DFT results

Within HSE06, wurtzite ZnS (No. 186) is found to have a theoretical band gap of 3.44 eV. In experiments on it, the band gap is 3.91 eV (2H, 2 K, gap at Gamma).

Within HSE06, Rb2S (Pnma) is found to have a theoretical band gap of 3.09 eV.

Within HSE06, the barium strontium titanium oxide BaSr₂Ti₂O₇ (No. 139) is found to have a theoretical band gap of 3.38 eV.

Within r²SCAN, the lanthanum iridium oxide La₆Ir₂O (No. 14) is found to have a theoretical band gap of 0.00 eV.

Within HSE06, Ca2IrO5 (Pnma) is found to have a theoretical band gap of 1.85 eV.

Mn4RhS8 (R3m) was studied in HSE06, where its theoretical band gap equals 0.00 eV.

intermetallic Mg₂IrCu₃ (No. 166) was studied in r²SCAN, where its theoretical band gap equals 0.00 eV.

Within TASK, RbPSe₃ (No. 152) is found to have a theoretical band gap of 1.90 eV.